TiGeO4 in No. 119 (-3.6% biaxial strain parallel to (110), zero out-of-plane strain) was studied in HISS, where its lowest zone-center optical phonon frequency (negative if imaginary) equals 206.9 cm⁻¹. Pb4S2SeTe in No. 12 was studied in HSE06 hybrid DFT (remark: doubtful), where its harmonic average of the effective mass of holes over crystal directions equals 0.140 m0. Within DFT (PBEsol), HgInF5 in Cmcm is found to have a mean electronic dielectric constant ε_∞ of 2.977 and a directionally averaged long-wavelength refractive index of 1.725. Within r2SCAN meta-GGA, the calcium platinum manganese silicide CaPtMnSi2 in No. 119 is found to have a volumetric mass density of 6.670 g/cm^3, an average nearest-neighbour interatomic distance of 2.576 angstrom, a cell parameter a of 4.104 angstrom, a c of 10.24 angstrom and a ⟨d⟩ from the Pt site to its 4 NNs of 2.458 angstrom. intermetallic BaMgAl3 in No. 119 was studied in DFT (PBEsol), where its bulk modulus B equals 49 GPa. CGeSi6 in No. 8 was studied in DFT (PBEsol), where its average DOS within approximately ±0.2 eV of the Fermi level equals 0.077 states/eV per atom. WP2 in Immm was studied in HSEsol, where its average DOS within approximately ±0.2 eV of the Fermi level equals 0.350 states/eV per atom. the barium strontium bromide Ba2SrBr6 in No. 189 was studied in vdW-DF3-opt1, where its bulk modulus B equals 36 GPa. intermetallic BaCu2Al in No. 166 was studied in r2SCAN meta-GGA, where its lowest zone-center optical phonon frequency (negative if imaginary) equals 54.88 cm⁻¹. Within DFT (PBEsol), PdInSn in F-43m is found to have a calculated VBM–CBM gap of 0.00 eV. the hafnium vanadium titanium nitride HfVTi2N4 in No. 47 was studied in r²SCAN+D3(BJ)-ATM, where its average DOS within approximately ±0.2 eV of the Fermi level equals 0.460 states/eV per atom. Within r2SCAN meta-GGA, the cesium potassium gold phosphide CsKAuP in No. 40 is found to have an E_f of -0.57 eV atom⁻¹.